We ran DFT-HSE06 on neutral Sc_Y in YSc4Ir5 [P4/mmm] (calculated in a cell of 40 atoms) and found that its calculated gap between filled and empty levels is 0.000 eV.
We ran DFT-HSE06 on Sn2GeSi2 [C2/m] and found that its calculated gap between filled and empty levels is 0.154 eV.
We ran DFT-r2SCAN on Pb_In in InGa3P3Sb [Pm] (on 1 of 4 sublattice sites) and found that its calculated gap between filled and empty levels is 0.000 eV.
When Rb2OsO2F4 [C2/m] is calculated with DFT-HSE06, the calculated gap between filled and empty levels is 3.192 eV.